First-principles data

With r2SCAN + Landauer transport, we obtain for the F-doped (112̄1)[11̄00] symmetric tilt grain boundary in hcp Ru (substitutional at Ru site, 1.19 solute atoms/nm²) (remark: this method missed its lab check on pure metals' clean boundaries; may not be converged) a segregation-induced change in GB specific resistance of 0.124 fΩ m², a Sharvin-corrected specific resistance of 0.520 fΩ m², an average probability of electron reflection of 44.9 % and an area-normalized Landauer conductance of 0.8641 ×10¹⁵ S/m².
Calculations on C at the asymmetric 33.6° grain boundary (-2 -13 5)/(-3 -3 2) (Σ33) in bcc Mo (lowest arrangement found, 5.73 solute atoms per nm²) with PBEsol + Landauer transport (remark: the same calculation in r2SCAN missed its lab check on pure metals' clean boundaries; a lower structure may exist) yield a segregation-induced change in GB specific resistance of 0.189 fΩ m², a Sharvin-corrected specific resistance of 1.00 fΩ m², a 1 − T̄ for electrons incident from the (2̄ 1̄3 5) grain (T̄ = mean transmission probability) of 56.1 %, a 1 − T̄ for electrons incident from the (3̄ 3̄ 2) grain (T̄ = mean transmission probability) of 55.3 % and an area-normalized Landauer conductance of 0.5558 ×10¹⁵ S/m².
Calculations on Co at the Σ5 (210)[001] symmetric tilt grain boundary in fcc Cu (substitutional at Cu site, 3.5 solute atoms/nm²) with PBEsol + Landauer transport (remark: the same calculation in r2SCAN missed its lab check on pure metals' clean boundaries; the solute hardly binds there; the solute's site lies off the boundary plane; the functionals differ widely on the added resistance; what a magnetic solute adds depends strongly on the functional) yield a segregation-induced change in GB specific resistance of 0.238 fΩ m², a Sharvin-corrected specific resistance of 0.378 fΩ m², an average probability of electron reflection of 30.5 % and an area-normalized Landauer conductance of 0.8066 ×10¹⁵ S/m².
Calculations on N at the [11̄0]-tilt Σ11 (113) symmetric grain boundary in fcc Rh (interstitial dopant, areal concentration 2.78×10¹⁸ m⁻²) with r2SCAN + Landauer transport (remark: this method missed its lab check on pure metals' clean boundaries; may not be converged) yield a segregation-induced change in GB specific resistance of 0.081 fΩ m², a Sharvin-corrected specific resistance of 0.275 fΩ m², an average probability of electron reflection of 39.3 % and an area-normalized Landauer conductance of 1.432 ×10¹⁵ S/m².
With r2SCAN + Landauer transport, we obtain for a CsCl-type NiAl bicrystal with Mn-for-Al substitution at its Σ5 (310)[001] symmetric tilt boundary (boundary loaded with 3.86 solute atoms per nm²) (remark: this method missed its lab check on pure metals' clean boundaries; what a magnetic solute adds depends strongly on the functional; may not be converged) a segregation-induced change in GB specific resistance of 0.077 fΩ m², a Sharvin-corrected specific resistance of 0.652 fΩ m², an average probability of electron reflection of 39.5 % and an area-normalized Landauer conductance of 0.6057 ×10¹⁵ S/m².